First-principles data

Crystal	System	Functional	Remark	E_ads of the molecule (negative = bound) [eV]
amorphous SiO2 surface with an OH density of 4.1 nm⁻²	HfCl4 adsorbed on a full inhibitor layer of butylphosphonic acid (bound by BuPO3H2 + OH* → PC4H10O3* + H2O; 3.4 per nm²), less one molecule per cell,, cell footprint 1.45 nm²	optB88-vdW//r2SCAN+rVV10	not checked against measurements; one patch of a glass that a learned potential made; the slab has a lower form	-2.47